Relaxed structures from a DFT study of these cases:
- Ta in place of one N atom in the top plane of the N-terminated ε-TaN(10-11) surface
- Ta in place of one N atom 0.8 Å below the N-terminated ε-TaN(10-11) surface
- Ta in place of one N atom 2.4 Å below the N-terminated ε-TaN(10-11) surface
- Ta in place of one N atom 4.8 Å below the N-terminated ε-TaN(10-11) surface

They can include metastable forms, forms that only their symmetry keeps from distorting, and reference structures, such as a clean host or a free molecule. Many lattices were held, and may come from another functional. Learned potentials proposed many of the starting structures, and made any amorphous part.

A slab (44 N and 46 Ta atoms), relaxed in rev-vdW-DF2 with the first 33 atoms held:
90
Lattice="9.488 0 0 -3.4012 8.8574 0 0 0 25.2" pbc="T T F"
N 0.359 2.33 5.5
N 5.551 5.282 5.5
N 1.255 8.235 5.5
Ta 6.535 0.306 6.053
Ta 2.239 3.258 6.053
Ta -2.057 6.211 6.053
Ta 0.359 0.523 6.462
N 7.238 2.316 6.462
Ta 5.551 3.475 6.462
N 2.942 5.268 6.462
Ta 1.254 6.428 6.462
N -1.355 8.221 6.462
Ta 3.671 0.74 6.87
Ta -0.625 3.692 6.87
Ta 4.566 6.645 6.87
N 3.864 2.828 7.423
N -0.433 5.78 7.423
N 4.759 8.732 7.423
N 5.551 0.68 7.949
N 1.254 3.633 7.949
N 6.446 6.585 7.949
Ta 7.431 1.608 8.502
Ta 3.134 4.561 8.502
Ta -1.162 7.513 8.502
N 2.942 0.666 8.91
Ta 1.254 1.825 8.91
N -1.355 3.619 8.91
Ta 6.446 4.778 8.91
N 3.837 6.571 8.91
Ta 2.15 7.73 8.91
Ta 4.566 2.043 9.318
Ta 0.27 4.995 9.318
Ta 5.462 7.948 9.318
N -0.431 1.182 9.872
N 4.764 4.129 9.878
N 0.467 7.082 9.88
N 6.445 1.982 10.405
N 2.146 4.928 10.407
N -2.142 7.884 10.4
Ta 4.026 5.861 10.945
Ta 8.329 2.921 10.959
Ta -0.261 8.822 10.951
N 4.726 7.877 11.35
Ta 6.441 0.177 11.356
N 3.841 1.975 11.371
Ta 2.153 3.127 11.371
N -0.457 4.921 11.381
Ta -2.138 6.081 11.363
Ta 0.281 0.402 11.752
Ta 5.47 3.356 11.783
Ta 1.163 6.294 11.782
N 0.47 2.489 12.335
N 5.663 5.438 12.322
N 1.36 8.388 12.326
N 2.16 0.338 12.851
N 7.348 3.301 12.866
N 3.039 6.221 12.852
Ta 4.043 1.273 13.421
Ta 4.916 7.161 13.374
Ta -0.261 4.209 13.454
N 9.024 0.324 13.722
Ta 7.361 1.485 13.797
N 4.749 3.288 13.821
Ta 3.041 4.415 13.832
N 0.441 6.204 13.834
Ta -1.237 7.384 13.812
Ta 1.17 1.669 14.246
Ta 2.058 7.591 14.226
Ta 6.366 4.678 14.259
N 6.523 6.759 14.719
N 5.671 0.84 14.76
N 1.351 3.75 14.807
N 3.078 1.604 15.292
N 3.903 7.481 15.27
N -1.248 4.567 15.375
Ta 5.736 8.51 15.762
Ta 4.996 2.656 15.889
Ta 0.679 5.563 15.934
Ta 8.216 2.681 16.235
Ta -0.32 8.604 16.208
N 5.634 4.687 16.308
Ta 3.866 5.646 16.251
N 1.421 7.532 16.327
N 0.479 1.563 16.39
Ta 6.373 0.13 16.553
Ta 2.137 2.98 16.624
Ta -2.23 6.229 16.569
N 6.554 2.064 17.115
N 2.248 4.909 17.159
Ta 1.065 0.142 17.886

A slab (44 N and 46 Ta atoms), relaxed in rev-vdW-DF2 with the first 33 atoms held:
90
Lattice="9.488 0 0 -3.4012 8.8574 0 0 0 25.2" pbc="T T F"
N 0.359 2.33 5.5
N 5.551 5.282 5.5
N 1.255 8.235 5.5
Ta 6.535 0.306 6.053
Ta 2.239 3.258 6.053
Ta -2.057 6.211 6.053
Ta 0.359 0.523 6.462
N 7.238 2.316 6.462
Ta 5.551 3.475 6.462
N 2.942 5.268 6.462
Ta 1.254 6.428 6.462
N -1.355 8.221 6.462
Ta 3.671 0.74 6.87
Ta -0.625 3.692 6.87
Ta 4.566 6.645 6.87
N 3.864 2.828 7.423
N -0.433 5.78 7.423
N 4.759 8.732 7.423
N 5.551 0.68 7.949
N 1.254 3.633 7.949
N 6.446 6.585 7.949
Ta 7.431 1.608 8.502
Ta 3.134 4.561 8.502
Ta -1.162 7.513 8.502
N 2.942 0.666 8.91
Ta 1.254 1.825 8.91
N -1.355 3.619 8.91
Ta 6.446 4.778 8.91
N 3.837 6.571 8.91
Ta 2.15 7.73 8.91
Ta 4.566 2.043 9.318
Ta 0.27 4.995 9.318
Ta 5.462 7.948 9.318
N -0.429 1.178 9.879
N 4.763 4.133 9.877
N 0.467 7.083 9.875
N 6.448 1.983 10.402
N 2.152 4.934 10.405
N -2.152 7.88 10.409
Ta 8.329 2.919 10.949
Ta -0.271 8.815 10.945
Ta 4.037 5.871 10.961
Ta 6.457 0.178 11.353
N 3.835 1.967 11.353
Ta 2.154 3.13 11.355
N -0.458 4.932 11.363
Ta -2.152 6.077 11.372
N 4.735 7.875 11.384
Ta 0.264 0.394 11.781
Ta 5.468 3.349 11.769
Ta 1.177 6.309 11.774
N 0.467 2.489 12.317
N 5.656 5.433 12.345
N 1.373 8.389 12.312
N 2.136 0.321 12.846
N 7.352 3.3 12.848
N 3.061 6.242 12.865
Ta 4.015 1.239 13.381
Ta -0.25 4.231 13.408
Ta 4.94 7.164 13.463
N 9.025 0.321 13.835
Ta 7.347 1.496 13.815
N 4.74 3.232 13.762
Ta 3.083 4.422 13.804
N 0.451 6.249 13.8
Ta -1.258 7.377 13.822
Ta 1.141 1.709 14.225
Ta 2.084 7.613 14.236
Ta 6.361 4.625 14.272
N 5.644 0.812 14.708
N 1.379 3.803 14.739
N 6.532 6.716 14.819
N 2.991 1.584 15.257
N -1.196 4.61 15.261
N 3.97 7.526 15.396
Ta 4.841 2.564 15.788
Ta 0.709 5.631 15.873
Ta 5.861 8.583 15.931
Ta 8.135 2.795 16.229
Ta 3.929 5.573 16.236
Ta -0.411 8.622 16.227
N 0.415 1.746 16.277
N 1.356 7.616 16.292
Ta 2.088 3.106 16.536
Ta 6.332 0.238 16.559
Ta -2.072 6.034 16.595
N 2.249 5.028 17.103
N -2.06 7.992 17.147
N 6.406 2.195 17.24
Ta 5.831 4.129 17.701

A slab (44 N and 46 Ta atoms), relaxed in rev-vdW-DF2 with the first 33 atoms held:
90
Lattice="9.488 0 0 -3.4012 8.8574 0 0 0 25.2" pbc="T T F"
N 0.359 2.33 5.5
N 5.551 5.282 5.5
N 1.255 8.235 5.5
Ta 6.535 0.306 6.053
Ta 2.239 3.258 6.053
Ta -2.057 6.211 6.053
Ta 0.359 0.523 6.462
N 7.238 2.316 6.462
Ta 5.551 3.475 6.462
N 2.942 5.268 6.462
Ta 1.254 6.428 6.462
N -1.355 8.221 6.462
Ta 3.671 0.74 6.87
Ta -0.625 3.692 6.87
Ta 4.566 6.645 6.87
N 3.864 2.828 7.423
N -0.433 5.78 7.423
N 4.759 8.732 7.423
N 5.551 0.68 7.949
N 1.254 3.633 7.949
N 6.446 6.585 7.949
Ta 7.431 1.608 8.502
Ta 3.134 4.561 8.502
Ta -1.162 7.513 8.502
N 2.942 0.666 8.91
Ta 1.254 1.825 8.91
N -1.355 3.619 8.91
Ta 6.446 4.778 8.91
N 3.837 6.571 8.91
Ta 2.15 7.73 8.91
Ta 4.566 2.043 9.318
Ta 0.27 4.995 9.318
Ta 5.462 7.948 9.318
N -0.431 1.182 9.872
N 4.764 4.13 9.884
N 0.468 7.081 9.872
N 6.445 1.985 10.408
N 2.153 4.936 10.399
N -2.146 7.873 10.41
Ta 8.319 2.925 10.947
Ta -0.257 8.808 10.949
Ta 4.036 5.87 10.959
Ta 2.161 3.124 11.335
Ta 6.45 0.181 11.367
N 3.845 1.961 11.374
N -0.469 4.938 11.362
Ta -2.166 6.077 11.393
N 4.736 7.885 11.356
Ta 0.268 0.391 11.766
Ta 5.466 3.354 11.799
Ta 1.168 6.299 11.77
N 0.463 2.499 12.268
N 1.374 8.378 12.325
N 5.643 5.432 12.358
N 2.177 0.262 12.832
N 3.051 6.226 12.849
N 7.358 3.292 12.87
Ta 4.045 1.236 13.435
Ta -0.251 4.218 13.404
Ta 4.942 7.202 13.422
N 9.027 0.392 13.777
Ta 7.304 1.493 13.81
N 4.749 3.273 13.824
Ta 3.042 4.399 13.785
N 0.419 6.218 13.79
Ta -1.307 7.343 13.87
Ta 1.27 1.708 14.095
Ta 2.088 7.57 14.235
Ta 6.379 4.667 14.309
N 1.352 3.719 14.724
N 5.626 0.818 14.781
N 3.047 1.539 15.375
N -1.168 4.41 15.363
N 3.986 7.429 15.375
Ta 0.746 5.527 15.823
Ta 9.113 0.655 15.942
Ta 4.883 2.645 15.911
Ta 6.099 6.974 16.007
Ta 3.719 5.497 16.229
Ta -0.468 8.429 16.243
N 5.622 4.722 16.317
N 1.374 7.533 16.274
Ta 6.339 0.15 16.553
Ta 1.882 2.903 16.587
Ta 7.977 2.791 16.716
Ta -1.677 5.583 17.029
N 2.115 4.829 17.171
N 6.235 1.998 17.312
N 0.256 2.081 17.383
N -1.865 7.576 17.385

A slab (44 N and 46 Ta atoms), relaxed in rev-vdW-DF2 with the first 33 atoms held:
90
Lattice="9.488 0 0 -3.4012 8.8574 0 0 0 25.2" pbc="T T F"
N 0.359 2.33 5.5
N 5.551 5.282 5.5
N 1.255 8.235 5.5
Ta 6.535 0.306 6.053
Ta 2.239 3.258 6.053
Ta -2.057 6.211 6.053
Ta 0.359 0.523 6.462
N 7.238 2.316 6.462
Ta 5.551 3.475 6.462
N 2.942 5.268 6.462
Ta 1.254 6.428 6.462
N -1.355 8.221 6.462
Ta 3.671 0.74 6.87
Ta -0.625 3.692 6.87
Ta 4.566 6.645 6.87
N 3.864 2.828 7.423
N -0.433 5.78 7.423
N 4.759 8.732 7.423
N 5.551 0.68 7.949
N 1.254 3.633 7.949
N 6.446 6.585 7.949
Ta 7.431 1.608 8.502
Ta 3.134 4.561 8.502
Ta -1.162 7.513 8.502
N 2.942 0.666 8.91
Ta 1.254 1.825 8.91
N -1.355 3.619 8.91
Ta 6.446 4.778 8.91
N 3.837 6.571 8.91
Ta 2.15 7.73 8.91
Ta 4.566 2.043 9.318
Ta 0.27 4.995 9.318
Ta 5.462 7.948 9.318
N -0.426 1.177 9.881
N 4.761 4.128 9.877
N 0.466 7.088 9.87
N 6.45 1.982 10.405
N 2.148 4.936 10.404
N -2.144 7.881 10.411
Ta 4.028 5.866 10.945
Ta 8.332 2.917 10.95
Ta -0.261 8.825 10.954
Ta 6.471 0.183 11.368
N 3.835 1.978 11.375
Ta 2.15 3.133 11.362
N -0.466 4.933 11.364
Ta -2.162 6.079 11.382
N 4.747 7.869 11.366
Ta 0.285 0.383 11.78
Ta 5.462 3.345 11.777
Ta 1.159 6.316 11.76
N 0.47 2.484 12.324
N 5.628 5.411 12.302
N 1.372 8.417 12.31
N 3.037 6.256 12.84
N 2.173 0.319 12.867
N 7.359 3.275 12.851
Ta 4.042 1.279 13.439
Ta -0.272 4.228 13.412
Ta 4.939 7.144 13.411
N 0.389 6.282 13.746
N 9.079 0.273 13.82
Ta 7.393 1.476 13.803
N 4.724 3.29 13.82
Ta 3.045 4.458 13.822
Ta -1.341 7.377 13.871
Ta 1.193 1.681 14.227
Ta 6.372 4.66 14.194
Ta 2.077 7.65 14.198
N 5.698 0.903 14.755
N 1.355 3.809 14.769
N 3.079 1.57 15.347
N -1.259 4.584 15.291
N 3.94 7.532 15.266
Ta 0.661 5.705 15.797
Ta 4.991 2.703 15.892
Ta 5.764 8.572 15.865
N 5.602 4.688 16.221
Ta 3.869 5.707 16.243
N 1.345 7.675 16.199
Ta -0.49 8.546 16.208
N 0.542 1.559 16.327
Ta 8.362 2.833 16.459
Ta -2.274 6.092 16.484
Ta 6.428 0.222 16.556
Ta 2.038 3.054 16.565
N 6.591 2.102 17.135
N 2.11 5.035 17.319
N -0.597 6.373 17.579
Ta 0.283 4.781 18.241

A slab (44 N and 46 Ta atoms), relaxed in rev-vdW-DF2 with the first 33 atoms held:
90
Lattice="9.488 0 0 -3.4012 8.8574 0 0 0 25.2" pbc="T T F"
N 0.359 2.33 5.5
N 5.551 5.282 5.5
N 1.255 8.235 5.5
Ta 6.535 0.306 6.053
Ta 2.239 3.258 6.053
Ta -2.057 6.211 6.053
Ta 0.359 0.523 6.462
N 7.238 2.316 6.462
Ta 5.551 3.475 6.462
N 2.942 5.268 6.462
Ta 1.254 6.428 6.462
N -1.355 8.221 6.462
Ta 3.671 0.74 6.87
Ta -0.625 3.692 6.87
Ta 4.566 6.645 6.87
N 3.864 2.828 7.423
N -0.433 5.78 7.423
N 4.759 8.732 7.423
N 5.551 0.68 7.949
N 1.254 3.633 7.949
N 6.446 6.585 7.949
Ta 7.431 1.608 8.502
Ta 3.134 4.561 8.502
Ta -1.162 7.513 8.502
N 2.942 0.666 8.91
Ta 1.254 1.825 8.91
N -1.355 3.619 8.91
Ta 6.446 4.778 8.91
N 3.837 6.571 8.91
Ta 2.15 7.73 8.91
Ta 4.566 2.043 9.318
Ta 0.27 4.995 9.318
Ta 5.462 7.948 9.318
N -0.426 1.179 9.88
N 4.761 4.128 9.874
N 0.466 7.085 9.877
N 6.452 1.981 10.403
N 2.143 4.935 10.409
N -2.142 7.882 10.409
Ta 4.026 5.863 10.941
Ta 8.335 2.919 10.954
Ta -0.261 8.821 10.955
Ta 6.465 0.178 11.358
N 3.838 1.978 11.366
Ta 2.148 3.129 11.365
N -0.463 4.932 11.378
Ta -2.154 6.082 11.38
N 4.744 7.869 11.353
Ta 0.284 0.383 11.773
Ta 5.474 3.351 11.77
Ta 1.152 6.311 11.781
N 0.469 2.48 12.329
N 5.635 5.418 12.287
N 1.371 8.406 12.315
N 3.026 6.246 12.84
N 2.169 0.318 12.866
N 7.37 3.276 12.85
Ta 4.052 1.288 13.416
Ta -0.254 4.223 13.446
Ta 4.915 7.137 13.387
N 9.087 0.251 13.797
Ta 7.407 1.462 13.788
N 4.752 3.299 13.794
Ta 3.051 4.447 13.81
N 0.395 6.275 13.827
Ta -1.326 7.384 13.886
Ta 1.191 1.69 14.226
Ta 6.399 4.683 14.191
Ta 2.047 7.64 14.222
N 5.7 0.88 14.733
N 1.348 3.799 14.808
N 3.091 1.686 15.283
N 3.935 7.538 15.259
N -1.205 4.577 15.374
Ta 5.025 2.715 15.852
Ta 0.702 5.69 15.894
Ta 5.775 8.543 15.856
N 5.701 4.722 16.229
Ta 3.93 5.693 16.186
Ta -0.471 8.721 16.246
Ta 8.316 2.66 16.299
N 1.316 7.687 16.26
Ta 6.39 0.192 16.538
Ta -2.243 6.159 16.5
Ta 2.16 3.102 16.59
N 6.583 2.104 17.085
N 2.256 5.089 17.09
N -2.165 8.018 17.305
N 0.3 2.854 17.656
Ta 0.772 1.002 17.997

A slab (44 N and 46 Ta atoms), relaxed in rev-vdW-DF2 with the first 33 atoms held:
90
Lattice="9.488 0 0 -3.4012 8.8574 0 0 0 25.2" pbc="T T F"
N 0.359 2.33 5.5
N 5.551 5.282 5.5
N 1.255 8.235 5.5
Ta 6.535 0.306 6.053
Ta 2.239 3.258 6.053
Ta -2.057 6.211 6.053
Ta 0.359 0.523 6.462
N 7.238 2.316 6.462
Ta 5.551 3.475 6.462
N 2.942 5.268 6.462
Ta 1.254 6.428 6.462
N -1.355 8.221 6.462
Ta 3.671 0.74 6.87
Ta -0.625 3.692 6.87
Ta 4.566 6.645 6.87
N 3.864 2.828 7.423
N -0.433 5.78 7.423
N 4.759 8.732 7.423
N 5.551 0.68 7.949
N 1.254 3.633 7.949
N 6.446 6.585 7.949
Ta 7.431 1.608 8.502
Ta 3.134 4.561 8.502
Ta -1.162 7.513 8.502
N 2.942 0.666 8.91
Ta 1.254 1.825 8.91
N -1.355 3.619 8.91
Ta 6.446 4.778 8.91
N 3.837 6.571 8.91
Ta 2.15 7.73 8.91
Ta 4.566 2.043 9.318
Ta 0.27 4.995 9.318
Ta 5.462 7.948 9.318
N -0.437 1.152 9.893
N 4.738 4.122 9.914
N 0.442 7.114 9.895
N 2.13 5.146 10.339
N 6.473 1.968 10.419
N -2.171 7.877 10.413
Ta 2.512 3.285 10.938
Ta -1.104 2.9 11.002
Ta 4.019 5.892 10.967
Ta -0.315 8.822 10.994
Ta 6.402 0.174 11.4
N 3.959 1.888 11.386
N -0.516 4.938 11.391
Ta -2.196 6.077 11.389
N 4.649 7.839 11.4
Ta 5.488 3.304 11.812
Ta 1.094 6.299 11.811
Ta 0.175 0.247 11.854
N 5.614 5.397 12.37
N 1.305 8.369 12.37
Ta 1.296 2.508 12.757
N 2.048 0.375 12.933
N 7.309 3.259 12.902
N 2.97 6.2 12.885
Ta 3.973 1.221 13.495
Ta -0.467 4.303 13.527
Ta 4.838 7.078 13.498
Ta 7.344 1.434 13.893
N 4.67 3.213 13.865
Ta 3.01 4.394 13.861
N 0.368 6.218 13.873
Ta -1.34 7.361 13.892
N 8.924 0.126 13.951
Ta 6.262 4.577 14.304
Ta 1.977 7.565 14.284
N 5.611 0.798 14.821
Ta 0.976 1.297 14.792
N 1.289 3.636 14.795
N 6.468 6.642 14.866
N 3.813 7.408 15.372
N 3.003 1.49 15.549
N -1.35 4.465 15.467
Ta 0.585 5.537 15.942
Ta 4.871 2.571 15.977
Ta 5.654 8.342 16.126
Ta 3.802 5.595 16.315
Ta 8.079 2.617 16.392
N 5.53 4.541 16.367
N 1.253 7.519 16.353
Ta -0.54 8.447 16.381
Ta 6.265 0.062 16.643
Ta 1.999 3.078 16.699
Ta 7.159 5.926 16.669
N 0.349 1.7 16.757
N 6.393 1.957 17.24
N 2.131 4.966 17.217
N -2.202 7.798 17.303

A slab (44 N and 46 Ta atoms), relaxed in rev-vdW-DF2 with the first 33 atoms held:
90
Lattice="9.488 0 0 -3.4012 8.8574 0 0 0 25.2" pbc="T T F"
N 0.359 2.33 5.5
N 5.551 5.282 5.5
N 1.255 8.235 5.5
Ta 6.535 0.306 6.053
Ta 2.239 3.258 6.053
Ta -2.057 6.211 6.053
Ta 0.359 0.523 6.462
N 7.238 2.316 6.462
Ta 5.551 3.475 6.462
N 2.942 5.268 6.462
Ta 1.254 6.428 6.462
N -1.355 8.221 6.462
Ta 3.671 0.74 6.87
Ta -0.625 3.692 6.87
Ta 4.566 6.645 6.87
N 3.864 2.828 7.423
N -0.433 5.78 7.423
N 4.759 8.732 7.423
N 5.551 0.68 7.949
N 1.254 3.633 7.949
N 6.446 6.585 7.949
Ta 7.431 1.608 8.502
Ta 3.134 4.561 8.502
Ta -1.162 7.513 8.502
N 2.942 0.666 8.91
Ta 1.254 1.825 8.91
N -1.355 3.619 8.91
Ta 6.446 4.778 8.91
N 3.837 6.571 8.91
Ta 2.15 7.73 8.91
Ta 4.566 2.043 9.318
Ta 0.27 4.995 9.318
Ta 5.462 7.948 9.318
N -0.443 1.159 9.862
N 4.764 4.131 9.876
N 0.471 7.094 9.874
N 6.437 1.988 10.399
N 2.162 4.896 10.417
N -2.141 7.893 10.408
Ta 8.339 2.919 10.914
Ta 4.039 5.865 10.958
Ta -0.27 8.833 10.963
N -0.44 4.937 11.31
Ta 6.48 0.201 11.378
N 3.796 2 11.381
Ta 2.058 3.105 11.412
Ta -2.133 6.087 11.355
N 4.749 7.876 11.379
Ta 0.291 0.405 11.797
Ta 5.461 3.349 11.774
Ta 1.2 6.32 11.754
N 5.672 5.446 12.315
N 1.386 8.425 12.315
N 7.383 3.331 12.756
N 2.155 0.331 12.879
N 3.073 6.233 12.859
Ta -0.191 4.25 13.299
Ta 4.036 1.279 13.442
Ta 4.973 7.172 13.437
Ta 7.446 1.565 13.797
N 4.729 3.281 13.815
Ta 3.016 4.409 13.83
N 0.506 6.221 13.785
Ta -1.221 7.335 13.841
N 9.078 0.315 13.86
Ta 6.381 4.626 14.223
Ta 2.107 7.645 14.197
Ta 1.208 1.634 14.322
N 5.734 0.899 14.771
N 1.285 3.761 14.833
N 6.563 6.689 14.811
N 3.976 7.517 15.303
N 3.086 1.571 15.376
Ta -0.773 3.385 15.804
Ta 4.949 2.628 15.948
Ta 0.818 5.689 15.858
Ta 5.856 8.537 15.974
N 5.606 4.57 16.214
Ta 3.945 5.667 16.208
Ta -0.459 8.525 16.245
N 1.388 7.631 16.306
Ta 6.341 0.08 16.552
N 0.427 1.718 16.581
Ta 2.152 3.119 16.614
Ta -2.093 5.84 16.64
N 2.308 5.008 17.162
N -2.069 7.84 17.166
N 6.149 1.852 17.496
N 7.912 4.046 17.615
Ta 8.049 2.107 17.884
